DFT results

Q: What does r2SCAN+U shifted to the HSE06 gap give for TaVO4 (space group C2/m)?
A: The refractive index for 589 nm light polarised at an angle of 5° to the a-axis is 2.04, the refractive index at 589 nm in a direction 5° from the b axis is 2.08 and the refractive index at 589 nm normal to the ab plane is 2.18.

Q: What does r2SCAN shifted to the HSE06 gap give for Rb₂BaOsO₄ (space group I4̄, No. 82)?
A: The n(E ⊥ c) at 589 nm is 2.17 and the refractive index n_c at 589 nm is 1.94.